DFT results

Task: estimate the r²SCAN+rVV10 result for one Pb atom on free-standing pristine monolayer 1T-TiS2 (where it lands) (remark: this method missed its lab check).
Answer: magnitude of z relative to the sheet midplane 3.28 Å

Task: estimate the r²SCAN+rVV10 result for one K atom on free-standing pristine monolayer 1H-MoTe2 (where it lands) (remark: this method missed its lab check).
Answer: magnitude of z relative to the sheet midplane 4.50 Å

Task: estimate the r²SCAN+rVV10 result for one Ru atom on a free-standing trigonal-prismatic (1H) WSe<sub>2</sub> monolayer with two adjacent Se top-bottom pairs missing (in its adsorbed configuration) (remark: this method missed its lab check).
Answer: magnitude of z relative to the sheet midplane 1.62 Å

Q: What does r²SCAN+rVV10 give for Sb/1H-MoTe<sub>2</sub> free-standing monolayer with one Te2 double vacancy, both Te atoms of a column removed (one Sb atom) (in its adsorbed configuration) (remark: this method missed its lab check)?
A: The magnitude of z relative to the sheet midplane is 2.12 Å.

Q: What does r²SCAN+rVV10 give for one potassium atom on an unsupported 1T-PtS<sub>2</sub> monolayer with two sulfur vacancies, one on each side, at the closest possible distance (at the first-order saddle point of the penetration path)?
A: The magnitude of z relative to the sheet midplane is 0.30 Å, the QTAIM charge of K is 0.75 e, the atomic moment of potassium by Hirshfeld analysis is 0.03 μ_B, the total magnetic moment is 1 μ_B, the shortest K-Pt distance is 2.73 Å and the shortest K-S distance is 2.98 Å.

Task: estimate the r²SCAN+rVV10 result for single Bi atom on suspended 1H-MoS<sub>2</sub> monolayer with three S-column vacancies surrounding a single ring (in its adsorbed configuration) (remark: this method missed its lab check).
Answer: magnitude of z relative to the sheet midplane 2.24 Å

Task: estimate the r²SCAN+rVV10 result for a lone Nb atom on a free-standing graphene membrane with a divacancy, 4 of its perimeter carbon atoms being replaced by N (at the first-order saddle point of the penetration path).
Answer: magnitude of z relative to the sheet midplane 0.21 Å, QTAIM charge of Nb 1.91 e, atomic moment of niobium by Hirshfeld analysis 1.03 μ_B, total magnetic moment 1 μ_B, shortest Nb-N distance 1.94 Å and shortest Nb-C distance 2.45 Å

Task: estimate the r²SCAN+rVV10 result for Pb adatom on pristine freestanding monolayer h-BN (in its adsorbed configuration) (remark: this method missed its lab check).
Answer: magnitude of z relative to the sheet midplane 2.84 Å

Q: What does r²SCAN+rVV10 give for one iridium atom on a free-standing graphene sheet with a single carbon vacancy (in its adsorbed configuration) (remark: this method missed its lab check)?
A: The magnitude of z relative to the sheet midplane is 1.29 Å.

Q: What does r²SCAN+rVV10 give for one manganese atom on free-standing graphene with a six-atom hole (one ring) whose 6 rim atoms each carry one hydrogen atom (at the first-order saddle point of the penetration path)?
A: The magnitude of z relative to the sheet midplane is 0.58 Å, the QTAIM charge of Mn is 0.91 e, the atomic moment of manganese by Hirshfeld analysis is 3.38 μ_B, the total magnetic moment is 3 μ_B, the shortest Mn-H distance is 1.62 Å and the shortest Mn-C distance is 1.94 Å.

Task: estimate the r²SCAN+rVV10 result for an isolated Fe atom on unsupported graphene with a 21.8° tilt GB made up of five- and seven-membered rings (at the first-order saddle point of the penetration path).
Answer: magnitude of z relative to the sheet midplane 0.19 Å, QTAIM charge of Fe 0.94 e, atomic moment of iron by Hirshfeld analysis 2.17 μ_B, total magnetic moment 2.04 μ_B, shortest Fe-C distance 1.70 Å and E<sub>def</sub> of the sheet 6.00 eV

Task: estimate the r²SCAN+rVV10 result for one V atom on free-standing pristine monolayer 1H-WSe2 (at its deepest site) (remark: a lower state that displaces an atom of the sheet isn't counted).
Answer: magnitude of z relative to the sheet midplane 0.00 Å, QTAIM charge of V 1.02 e, atomic moment of vanadium by Hirshfeld analysis 0.44 μ_B, total magnetic moment 1 μ_B, shortest V-W distance 2.36 Å and shortest V-Se distance 2.50 Å

Task: estimate the rev-vdW-DF2 result for one K atom on free-standing monolayer 1H-TaS2 with two S vacancies, one in each face and as close as they can be (at the transition state for passing through).
Answer: magnitude of z relative to the sheet midplane 0.02 Å, QTAIM charge of K 0.69 e, atomic moment of potassium by Hirshfeld analysis 0.00 μ_B, total magnetic moment 0 μ_B, shortest K-S distance 2.85 Å and shortest K-Ta distance 3.02 Å

Task: estimate the r²SCAN+rVV10 result for one Bi atom on free-standing monolayer 1H-MoTe2 with two Te vacancies, one in each face and as close as they can be (at the transition state for passing through).
Answer: magnitude of z relative to the sheet midplane 0.00 Å, QTAIM charge of Bi -0.11 e, atomic moment of bismuth by Hirshfeld analysis 0.06 μ_B, total magnetic moment 1 μ_B, shortest Bi-Mo distance 2.67 Å and E<sub>def</sub> of the sheet 2.84 eV

Task: estimate the r²SCAN+rVV10 result for one Pt atom on free-standing pristine monolayer h-BN, at 4% biaxial tension (where it lands) (remark: this method missed its lab check).
Answer: magnitude of z relative to the sheet midplane 1.93 Å

Q: What does r²SCAN+rVV10 give for isolated Ti atom on a suspended pristine GaS monolayer (at the preferred binding site) (remark: a lower state that displaces an atom of the sheet isn't counted)?
A: The magnitude of z relative to the sheet midplane is 0.00 Å, the QTAIM charge of Ti is 1.04 e, the atomic moment of titanium by Hirshfeld analysis is 1.32 μ_B, the total magnetic moment is 2 μ_B, the shortest Ti-Ga distance is 2.47 Å and the shortest Ti-S distance is 2.64 Å.

Q: What does r²SCAN+rVV10 give for an isolated Al atom on free-standing Stone-Wales-defected graphene (in its adsorbed configuration) (remark: this method missed its lab check)?
A: The magnitude of z relative to the sheet midplane is 2.03 Å.

Task: estimate the r²SCAN+rVV10 result for one Sn atom on free-standing graphene with a divacancy whose 4 rim atoms are replaced by N (at the transition state for passing through).
Answer: magnitude of z relative to the sheet midplane 0.00 Å, QTAIM charge of Sn 2.02 e, atomic moment of tin by Hirshfeld analysis 0.00 μ_B, total magnetic moment 0 μ_B, shortest Sn-N distance 1.99 Å and E<sub>def</sub> of the sheet 1.58 eV

Q: What does r²SCAN+rVV10 give for one Cu atom on free-standing monolayer 1H-MoS2 with a vacancy of one Mo and all its six S neighbours (where it lands) (remark: this method missed its lab check)?
A: The magnitude of z relative to the sheet midplane is 0.00 Å.

Q: What does r²SCAN+rVV10 give for Hf/1H-WSe<sub>2</sub> free-standing monolayer with one Se2 double vacancy, both Se atoms of a column removed (one Hf atom) (at the first-order saddle point of the penetration path)?
A: The magnitude of z relative to the sheet midplane is 0.22 Å, the QTAIM charge of Hf is 1.59 e, the atomic moment of hafnium by Hirshfeld analysis is 0.00 μ_B, the total magnetic moment is 0 μ_B, the shortest Hf-W distance is 2.47 Å and the shortest Hf-Se distance is 2.48 Å.

Task: estimate the r²SCAN+rVV10 result for one Cd atom on free-standing graphene with a trivacancy (at the transition state for passing through).
Answer: magnitude of z relative to the sheet midplane 1.05 Å, QTAIM charge of Cd 0.91 e, atomic moment of cadmium by Hirshfeld analysis 0.00 μ_B, total magnetic moment 0 μ_B, shortest Cd-C distance 2.09 Å and E<sub>def</sub> of the sheet 0.87 eV

Task: estimate the r²SCAN+rVV10 result for Y single atom on pristine 1H-phase MoSe<sub>2</sub> monolayer, free-standing (in its adsorbed configuration) (remark: this method missed its lab check).
Answer: magnitude of z relative to the sheet midplane 3.59 Å

Q: What does r²SCAN+rVV10 give for one Ar atom on free-standing monolayer h-BN with a four-atom hole (one N and its three neighbours) whose 6 rim atoms each carry one H (at the bottom of the physisorption potential well)?
A: The separation from the middle plane of the host sheet is 2.53 Å, the lateral offset from the center of the defect is 1.49 Å, the QTAIM charge of Ar is 0.00 e, the smallest separation between the guest argon and any hydrogen atom of the host sheet is 2.84 Å, the smallest separation between the guest argon and any boron atom of the host sheet is 3.56 Å and the maximum atomic displacement Δr<sub>max</sub> within the membrane is 0.03 Å.

Task: estimate the r²SCAN+rVV10 result for one Co atom on free-standing pristine graphene, at 4% biaxial tension (at the transition state for passing through).
Answer: magnitude of z relative to the sheet midplane 0.46 Å, QTAIM charge of Co 0.73 e, atomic moment of cobalt by Hirshfeld analysis 0.84 μ_B, total magnetic moment 1 μ_B, shortest Co-C distance 1.81 Å and E<sub>def</sub> of the sheet 8.64 eV

Q: What does r²SCAN+rVV10 give for one Rh atom on a free-standing pristine PtSe<sub>2</sub> monolayer with the octahedral 1T structure (at the first-order saddle point of the penetration path)?
A: The magnitude of z relative to the sheet midplane is 0.47 Å, the QTAIM charge of Rh is 0.29 e, the atomic moment of rhodium by Hirshfeld analysis is 0.40 μ_B, the total magnetic moment is 1 μ_B, the shortest Rh-Se distance is 2.31 Å and the shortest Rh-Pt distance is 2.59 Å.

Q: What does r²SCAN+rVV10 give for one W atom on free-standing monolayer 1H-WS2 with one W vacancy (where it lands) (remark: this method missed its lab check)?
A: The magnitude of z relative to the sheet midplane is 0.00 Å.

Task: estimate the r²SCAN+rVV10 result for one Ta atom on free-standing pristine monolayer 1H-WS2 (at the transition state for passing through).
Answer: magnitude of z relative to the sheet midplane 0.60 Å, QTAIM charge of Ta 1.45 e, atomic moment of tantalum by Hirshfeld analysis 0.17 μ_B, total magnetic moment 1 μ_B, shortest Ta-S distance 2.29 Å and shortest Ta-W distance 2.54 Å

Q: What does r²SCAN+rVV10 give for one Hf atom on a free-standing pristine PtSe<sub>2</sub> monolayer with the octahedral 1T structure (at the first-order saddle point of the penetration path)?
A: The magnitude of z relative to the sheet midplane is 0.00 Å, the QTAIM charge of Hf is 1.98 e, the atomic moment of hafnium by Hirshfeld analysis is 0.00 μ_B, the total magnetic moment is 0 μ_B, the shortest Hf-Pt distance is 2.49 Å and the shortest Hf-Se distance is 2.52 Å.

Task: estimate the r²SCAN+rVV10 result for single In atom on unsupported 1H-phase MoS<sub>2</sub> monolayer with one Mo atom removed (at the preferred binding site).
Answer: magnitude of z relative to the sheet midplane 0.00 Å, QTAIM charge of In 1.36 e, atomic moment of indium by Hirshfeld analysis 0.09 μ_B, total magnetic moment 3 μ_B, shortest In-S distance 2.57 Å and shortest In-Mo distance 3.28 Å

Task: estimate the r²SCAN+rVV10 result for a lone Ca atom on free-standing graphene with a triangular tetravacancy (central C and its three neighbours missing) singly H-terminated at its 6 rim sites (at the first-order saddle point of the penetration path).
Answer: magnitude of z relative to the sheet midplane 0.01 Å, QTAIM charge of Ca 1.50 e, atomic moment of calcium by Hirshfeld analysis 0.00 μ_B, total magnetic moment 0 μ_B, shortest Ca-H distance 2.11 Å and shortest Ca-C distance 2.42 Å

Q: What does rev-vdW-DF2 give for one V atom on free-standing pristine monolayer 1H-NbS2 (at the transition state for passing through)?
A: The magnitude of z relative to the sheet midplane is 0.58 Å, the QTAIM charge of V is 1.15 e, the atomic moment of vanadium by Hirshfeld analysis is 0.00 μ_B, the total magnetic moment is 0 μ_B, the shortest V-S distance is 2.19 Å and the shortest V-Nb distance is 2.50 Å.

Task: estimate the r²SCAN+rVV10 result for individual Ga atom on free-standing graphene with a pore-6 defect (six atoms of one ring removed) and 6 N substitutionals on the rim sites (in its adsorbed configuration) (remark: this method missed its lab check).
Answer: magnitude of z relative to the sheet midplane 0.73 Å